We ran DD-r²SCANH with spin-orbit coupling on Ag₃Ge₅P₆ (space group I4̄3m) and found that its Eg^dir − Eg (DD-r2SCANH) is 0.05 eV.

When SrYCuS3 (space group Pnma) is calculated with DD-r²SCANH with spin-orbit coupling, the Eg^dir − Eg (DD-r2SCANH) is 0.00 eV.